First-principles data

Calculations on the band of the antisymmetric C-H stretch of CH2 bonded to C and N (the higher in wavenumber of 2 such; one mode per cell) at the reacting site after the step Hf(NEtMe)4 → Hf(NEtMe)3* + NEtMe* on bare Si(100), with buckled dimers (p(2×2)) (1.2 nm² cell) with DFT (PBEsol) (remark: not checked against measurements; the product may have lower forms) yield a surface-normal component of the infrared intensity per cell of 0.0 km/mol.
With DFT (PBEsol), we obtain for the band of the antisymmetric C-H stretch of CH3 bonded to N (the higher in wavenumber of 2 such; 2 modes per cell) at the reacting site after the step O-H* + SiMe2(NMe2)2 → O-SiMe2(NMe2)* + HNMe2 on low-cristobalite SiO₂(101) (single-silanol coverage: 4.9 nm⁻²) (1.6 nm² surface cell) (remark: not checked against measurements; the product may have lower forms; rough, from few k-points) a per-cell infrared absorption intensity summed over x and y in the surface plane of 27 km/mol.